Simulation summary

FeNbB [P6̄2m], (112̄1)-oriented surface; DFT (r2SCAN); surface energy 3.06 J/m²
Ga₃LaCaOS₆ [P2₁], (0 1 0)-oriented surface; r2SCAN+rVV10 (remark: may be polar); surface energy 0.88 J/m²
AlGaCu₂Te₄ [I4̄]; DFT (r2SCAN); density 5.57 g/cm³; energy above competing phases 1 meV/atom; cohesive energy 3.30 eV/atom
Ca4MnO5 [C2/m]; r2SCAN+U, with PBEsol+U's ε∞; static dielectric constant 18.6